Simulation summary

[r2SCAN+U] FeOF [Pnma], face: (4 1 0): average surface energy of the equilibrium crystal shape = 0.81 J/m^2, largest {hkl} Wulff area fraction = 41 %, equilibrium crystal shape (ECS) elongation = 1.09
[r2SCAN] ZnSnO₂ [Pnnm]: average surface energy of the equilibrium crystal shape = 0.33 J/m^2, largest {hkl} Wulff area fraction = 47 %, equilibrium morphology flatness = 1.1, equilibrium crystal shape (ECS) elongation = 2.01, Wadell sphericity of the Wulff polyhedron = 0.83, energy of formation for a particle 5 nanometres in size = -1.369 eV per atom
[r2SCAN+rVV10] CsRbBa₃PtHfTa₂O₁₃ [Cmcm]: average surface energy of the equilibrium crystal shape = 0.50 J/m^2, largest {hkl} Wulff area fraction = 74 %, equilibrium morphology flatness = 5.32, equilibrium crystal shape (ECS) elongation = 1.01, Wadell sphericity of the Wulff polyhedron = 0.59, energy of formation for a particle 5 nanometres in size = -2.815 eV per atom
[r2SCAN+rVV10] Zn₅Al [P6₃/mmc], face: (0 0 1): average surface energy of the equilibrium crystal shape = 0.87 J/m^2, equilibrium morphology flatness = 1.04, equilibrium crystal shape (ECS) elongation = 1, energy of formation for a particle 5 nanometres in size = 0.133 eV per atom, contribution of {0001} to the surface area of the equilibrium crystal shape (ECS) = 29 %
[r2SCAN] MgSeO₄·3H₂O [P2₁3] (remark: with most of the surface rearranged): average surface energy of the equilibrium crystal shape = 0.29 J/m^2, largest {hkl} Wulff area fraction = 92 %, equilibrium morphology flatness = 1, equilibrium crystal shape (ECS) elongation = 1, Wadell sphericity of the Wulff polyhedron = 0.92, energy of formation for a particle 5 nanometres in size = -1.235 eV per atom
[r2SCAN] PdTe₂ [Pnnm]: average surface energy of the equilibrium crystal shape = 0.27 J/m^2, largest {hkl} Wulff area fraction = 29 %, equilibrium morphology flatness = 1.22, equilibrium crystal shape (ECS) elongation = 1.2, Wadell sphericity of the Wulff polyhedron = 0.89, energy of formation for a particle 5 nanometres in size = -0.221 eV per atom
[r2SCAN] GdRhO₃ [Pnma]: average surface energy of the equilibrium crystal shape = 1.76 J/m^2, equilibrium morphology flatness = 1, equilibrium crystal shape (ECS) elongation = 1.08, energy of formation for a particle 5 nanometres in size = -2.220 eV per atom
[r2SCAN+rVV10] Cs2TlBiSe3 [P-1]: average surface energy of the equilibrium crystal shape = 0.23 J/m^2, largest {hkl} Wulff area fraction = 14 %, equilibrium morphology flatness = 1.26, equilibrium crystal shape (ECS) elongation = 1.04, Wadell sphericity of the Wulff polyhedron = 0.93, energy of formation for a particle 5 nanometres in size = -0.800 eV per atom
[r2SCAN+rVV10] KVN2 [C2/c]: average surface energy of the equilibrium crystal shape = 0.41 J/m^2, largest {hkl} Wulff area fraction = 58 %, equilibrium morphology flatness = 1.01, equilibrium crystal shape (ECS) elongation = 4.17, Wadell sphericity of the Wulff polyhedron = 0.74, energy of formation for a particle 5 nanometres in size = -0.731 eV per atom
[r2SCAN] BiAs₃O₉ [P-3m1]: average surface energy of the equilibrium crystal shape = 0.52 J/m^2, largest {hkl} Wulff area fraction = 38 %, equilibrium morphology flatness = 1.44, equilibrium crystal shape (ECS) elongation = 1, Wadell sphericity of the Wulff polyhedron = 0.91, energy of formation for a particle 5 nanometres in size = -1.248 eV per atom
[r2SCAN] MgAs₂O₆ [P4₂/mnm], face: (0 0 1): average surface energy of the equilibrium crystal shape = 0.35 J/m^2, largest {hkl} Wulff area fraction = 100 %, equilibrium morphology flatness = 1, equilibrium crystal shape (ECS) elongation = 1.36, Wadell sphericity of the Wulff polyhedron = 0.83, energy of formation for a particle 5 nanometres in size = -1.627 eV per atom
[r2SCAN+rVV10] LaBi₆SbS₁₂ [P2₁/m]: average surface energy of the equilibrium crystal shape = 0.45 J/m^2, largest {hkl} Wulff area fraction = 32 %, equilibrium morphology flatness = 1.26, equilibrium crystal shape (ECS) elongation = 1.35, Wadell sphericity of the Wulff polyhedron = 0.88, energy of formation for a particle 5 nanometres in size = -0.592 eV per atom